First-principles data

cubic BN [F4̄3m], uniaxially strained by +1.2% along [001] by PBE → ΔE vs. the undeformed cell 1.792 meV/atom, uniaxial stress (+ tensile, − compressive) 8.644 GPa
tetragonal PbTiO3 [P4mm], -2% biaxial strain in the (001) plane by SevenNet-l3i5+D3(BJ) (machine-learned potential) → ΔE vs. the undeformed cell 2.297 meV/atom, mean in-plane stress σ_∥ (positive = tensile) -1.489 GPa
zinc-blende AlAs [F-43m], +1% biaxial strain in the (111) plane by PET-MAD-S 1.6+D3(BJ) (machine-learned potential) → ΔE vs. the undeformed cell 2.288 meV/atom, mean in-plane stress σ_∥ (positive = tensile) 1.570 GPa
β-cristobalite SiO₂ [I4̄2d], ε_biax = +2.25% in the (001) plane by non-SCC DFTB (tight binding) → ΔE vs. the undeformed cell 1.776 meV/atom, mean in-plane stress σ_∥ (positive = tensile) 0.898 GPa
magnesite (MgCO3) [R-3c], +1.6% biaxial strain in the (10-10) plane by PET-MAD-S 1.6 (machine-learned potential) → ΔE vs. the undeformed cell 3.233 meV/atom, mean in-plane stress σ_∥ (positive = tensile) 3.359 GPa
MgZnO2 [P3m1], +1.5% biaxial strain in the (0001) plane by MACE-MPA-0 (machine-learned potential) → ΔE vs. the undeformed cell 3.351 meV/atom, mean in-plane stress σ_∥ (positive = tensile) 2.824 GPa
graphite (C) [P6₃/mmc], +3% shear, axes [11̄00] and [112̄0] by r2SCAN+rVV10 → ΔE vs. the undeformed cell 10.39 meV/atom, shear component of the stress tensor 13.27 GPa
B3 ZnO, biaxially strained by +4.5% in the (111) plane, cell otherwise fixed by PBE+D3 → ΔE vs. the undeformed cell 43.01 meV/atom, mean in-plane stress σ_∥ (positive = tensile) 11.41 GPa
hcp Mg, biaxially strained by +3% in the (0001) plane, cell otherwise fixed by PET-OMAD-S (machine-learned potential) → ΔE vs. the undeformed cell 10.06 meV/atom, mean in-plane stress σ_∥ (positive = tensile) 2.226 GPa
antifluorite Li₂Se, ε_biax = +1% in the (111) plane by PBEsol → ΔE vs. the undeformed cell 0.705 meV/atom, mean in-plane stress σ_∥ (positive = tensile) 0.784 GPa
tetragonal AlB₂P₂As [I4̄m2], +1.5% strain along [001], no Poisson relaxation by WC → ΔE vs. the undeformed cell 2.391 meV/atom, uniaxial stress (+ tensile, − compressive) 3.663 GPa
trigonal SiGe [P3̄m1], ε_biax = +3% in the (0001) plane by PBE+D2 → ΔE vs. the undeformed cell 22.61 meV/atom, mean in-plane stress σ_∥ (positive = tensile) 5.453 GPa
marcasite-type FeSe2 [Pnnm], -1.2% biaxial strain in the (100) plane by PBEsol → ΔE vs. the undeformed cell 4.500 meV/atom, mean in-plane stress σ_∥ (positive = tensile) -3.736 GPa
hexagonal diamond Si [P63/mmc], +1% biaxial strain in the (0001) plane by PET-OMAD-S (machine-learned potential) → ΔE vs. the undeformed cell 2.376 meV/atom, mean in-plane stress σ_∥ (positive = tensile) 1.862 GPa
Ti [P6/mmm], +1% uniaxial strain along [1-100], other dimensions held by EAM (force field) → ΔE vs. the undeformed cell 0.990 meV/atom, uniaxial stress (+ tensile, − compressive) 1.726 GPa
rhombohedral GeTe, ε_biax = -1% in the (0001) plane by MACE-MPA-0 (machine-learned potential) → ΔE vs. the undeformed cell 1.193 meV/atom, mean in-plane stress σ_∥ (positive = tensile) -0.662 GPa
cubic CsAu [Pm3̄m], ε_biax = +2.4% in the (110) plane by AM05 → ΔE vs. the undeformed cell 3.856 meV/atom, mean in-plane stress σ_∥ (positive = tensile) 0.651 GPa
vacancy-ordered double perovskite Cs₂SnCl₆ [Fm3̄m], ε_biax = +0.5% in the (001) plane by r2SCAN → ΔE vs. the undeformed cell -0.022 meV/atom, mean in-plane stress σ_∥ (positive = tensile) 0.095 GPa
rhombohedral BaTiO₃, ε_biax = +1% in the (0001) plane by PBEsol → ΔE vs. the undeformed cell 2.434 meV/atom, mean in-plane stress σ_∥ (positive = tensile) 3.127 GPa
zinc-blende CdSe [F4̄3m], ε_biax = +1.6% in the (001) plane by PBE+D3(BJ) → ΔE vs. the undeformed cell 1.646 meV/atom, mean in-plane stress σ_∥ (positive = tensile) 0.529 GPa
tetragonal Na₂HgO₂ [I4/mmm], ε_biax = -4.5% in the (001) plane by PET-OMat-S (machine-learned potential) → ΔE vs. the undeformed cell 19.29 meV/atom, mean in-plane stress σ_∥ (positive = tensile) -4.838 GPa
NaTl-type LiZn [Fd-3m], +5.4% shear strain between [001] and [110] by PET-MAD-S 1.6 (machine-learned potential) → ΔE vs. the undeformed cell 5.443 meV/atom, shear component of the stress tensor 2.263 GPa
trigonal SnSi₃ [P3m1], ε_biax = -0.8% in the (0001) plane by PET-OMat-S (machine-learned potential) → ΔE vs. the undeformed cell 1.464 meV/atom, mean in-plane stress σ_∥ (positive = tensile) -1.236 GPa
2H-SiC [P6₃mc], ε_biax = +1.6% in the (0001) plane by GFN1-xTB (tight binding) → ΔE vs. the undeformed cell 8.601 meV/atom, mean in-plane stress σ_∥ (positive = tensile) 7.426 GPa